Simulation summary

Crystal, Case, Method, Remark, Reacting Mo-O distance at the transition state [Å], Reacting Mo-C distance at the transition state [Å]
amorphous Al₂O₃ film surface with an areal OH density of 7.2/nm², "reaction [C8H11O2Si]* + Mo(CO)6 → [C8H11O2Si]Mo(CO)5* + CO at a full inhibitor layer of trimethoxy(phenyl)silane (bound by SiPh(OMe)3 + H* → SiC8H11O2* + CH4O; 1.8 per nm²), less one molecule per cell,, 1.11 nm² cell", r2SCAN+rVV10, one patch of a glass that a learned potential made; the slab has a lower form, 2.82, 2.81